1. ZB GaAs, neutral native As interstitial (Asᵢ), simulation box of 32 atoms: DFT-PBEsol (remark: doubtful) net spin magnetization integrated over the cell 0.903 μ_B
2. TiBr₃, Ru-on-Ti substitution (Ru(Ti)) in a sheet, 1/8 substitution: HSEsol net spin magnetization integrated over the cell 6 μ_B, largest local spin magnetic moment μ_spin 0.848 μ_B
3. Nb₂YLaO₈ (space group C2, No. 5), neutral native Y interstitial (Yᵢ), simulation box of 24 atoms: DFT-PBEsol (remark: doubtful) net spin magnetization integrated over the cell 0.126 μ_B, largest local spin magnetic moment μ_spin 0.029 μ_B
4. W₄SeTe₇ (space group Cm, No. 8), As-on-Te substitution (As(Te)) (site 6 of 7), 1/14 substitution: DFT (LDA) (remark: doubtful) net spin magnetization integrated over the cell 0.011 μ_B, largest local spin magnetic moment μ_spin 0.002 μ_B
5. Al₂ZnO₄ spinel (space group Fd3̄m, No. 227), neutral vacancy on the Zn sublattice (V(Zn)), simulation box of 28 atoms: DFT-PBE net spin magnetization integrated over the cell 2 μ_B, largest local spin magnetic moment μ_spin 0.253 μ_B
6. In3GaAlN5 (space group R3m), neutral In vacancy (site 2 of 3), 30-atom cell: PBEsol+D3(BJ) (remark: doubtful: the moment doesn't fit the electron count, so bands are partly filled on this k-mesh) net spin magnetization integrated over the cell 2.859 μ_B, largest local spin magnetic moment μ_spin 0.257 μ_B
7. Ge₃SiO₈ (space group P2, No. 3), In-on-Ge substitution (In(Ge)) (site 1 of 3), 1/6 substitution: DFT-PBE net spin magnetization integrated over the cell 1 μ_B, largest local spin magnetic moment μ_spin 0.181 μ_B
8. sinoite (Si₂N₂O), neutral vacancy on the Si sublattice (V(Si)), simulation box of 30 atoms: PBE+D4 net spin magnetization integrated over the cell 4 μ_B, largest local spin magnetic moment μ_spin 0.962 μ_B
9. La4S3Te3 (space group Cm), I substituting for Te (site 3 of 3), 1 in 9: vdW-DF-cx (remark: doubtful) net spin magnetization integrated over the cell 0.025 μ_B, largest local spin magnetic moment μ_spin 0.002 μ_B
10. TiHfSrBaO₆ (space group I4̄, No. 82), Ta-on-Ti substitution (Ta(Ti)), 1/4 substitution: DFT-PBEsol (remark: doubtful) net spin magnetization integrated over the cell 0.444 μ_B, largest local spin magnetic moment μ_spin 0.116 μ_B
11. SrLi₄Se₂I₂ (space group P4/mmm, No. 123), neutral vacancy on the I sublattice (V(I)) (4-fold site), simulation box of 36 atoms: revPBE+D3(BJ) net spin magnetization integrated over the cell 1 μ_B, largest local spin magnetic moment μ_spin 0.026 μ_B
12. AcCl3 (space group P63/m), Sr substituting for Ac, 25% Sr: DFT-PBEsol (remark: doubtful) net spin magnetization integrated over the cell 0.452 μ_B, largest local spin magnetic moment μ_spin 0.048 μ_B
13. AlInAsSb (space group P3m1, No. 156), Sn-on-As substitution (Sn(As)) (next to 4 Al), 11.1% Sn-doped: DFT-PBEsol (remark: doubtful: the moment doesn't fit the electron count, so bands are partly filled on this k-mesh) net spin magnetization integrated over the cell 0.559 μ_B, largest local spin magnetic moment μ_spin 0.061 μ_B
14. TiZrO₄ (space group C2/m, No. 12), vanadium-on-Ti substitution, 1/6 substitution: DFT-r2SCAN net spin magnetization integrated over the cell 1 μ_B
15. Pb₇S₅Te₂ (space group P1̄, No. 2), neutral antisite Pb on the S sublattice (Pb(S)) (site 3 of 3), simulation box of 28 atoms: DFT-PBEsol (remark: doubtful) net spin magnetization integrated over the cell 0.396 μ_B, largest local spin magnetic moment μ_spin 0.063 μ_B
16. 3C-SiC, Sb-on-Si substitution (Sb(Si)), 1/27 substitution: DFT-PBE (remark: doubtful) net spin magnetization integrated over the cell 0.259 μ_B, largest local spin magnetic moment μ_spin 0.001 μ_B
17. tetragonal TiPbO₃ (space group P4mm, No. 99), Nb-on-Ti substitution (Nb(Ti)), +2% biaxial strain in the (001) plane, 1/8 doping: DFT-PBEsol (remark: doubtful) net spin magnetization integrated over the cell 0.103 μ_B, largest local spin magnetic moment μ_spin 0.009 μ_B
18. GaIn₃N₄ (space group P3m1, No. 156), neutral vacancy on the N sublattice (V(N)) (site 1 of 4), simulation box of 32 atoms: PBE+D3(BJ) (remark: doubtful) net spin magnetization integrated over the cell 0.000 μ_B, largest local spin magnetic moment μ_spin 0.000 μ_B
19. Al₂Ga₃InN₆ (space group P3m1, No. 156), neutral vacancy on the N sublattice (V(N)) (site 1 of 6), simulation box of 36 atoms: PBE+D3(BJ) (remark: doubtful) net spin magnetization integrated over the cell 0.122 μ_B, largest local spin magnetic moment μ_spin 0.025 μ_B
20. Ti₂SrBaO₆ (space group R3m, No. 160), N-on-O substitution (N(O)) (5-fold site), 16.7% N-doped: PW91 net spin magnetization integrated over the cell 1 μ_B, largest local spin magnetic moment μ_spin 0.560 μ_B
21. Na2Be2O3 (space group P21/c), Hg substituting for Na, 1 in 8: DFT-PBEsol (remark: doubtful: the moment doesn't fit the electron count, so bands are partly filled on this k-mesh) net spin magnetization integrated over the cell 0.623 μ_B, largest local spin magnetic moment μ_spin 0.102 μ_B
22. AlGa₅As₆ (space group P3m1, No. 156), neutral vacancy on the Ga sublattice (V(Ga)) (site 2 of 5), simulation box of 36 atoms: DFT-PBE (remark: doubtful: the moment doesn't fit the electron count, so bands are partly filled on this k-mesh) net spin magnetization integrated over the cell 0.801 μ_B, largest local spin magnetic moment μ_spin 0.113 μ_B
23. ZrHf₃S₅Se₃ (space group Cm, No. 8), vanadium-on-Hf substitution (next to 4 S and 2 Se), 1/6 substitution: PBE+D3(BJ) net spin magnetization integrated over the cell 1.002 μ_B, largest local spin magnetic moment μ_spin 1.085 μ_B
24. AlGaInP₃ (space group Cm, No. 8), neutral vacancy on the P sublattice (V(P)) (next to 1 Al, 1 Ga and 2 In), +1.6% biaxial strain in the (100) plane of the ordered structure, 36-atom supercell: DFT (LDA) (remark: doubtful) net spin magnetization integrated over the cell 0.430 μ_B, largest local spin magnetic moment μ_spin 0.044 μ_B